Calculated properties

MnAs (manganese arsenide) (P63/mmc, No. 194)
functional: r2SCAN meta-GGA
misfit strain for the best symmetry-preserving match to Si(111): 3.5 %
smallest commensurate supercell area on Si(111) with at most 2% strain: 154 Å²
in-plane strain for the best simple symmetry-conserving match to the silicon (111) substrate: 3.5 %
lattice mismatch strain with Si(111) at the best simple match: 3.5 %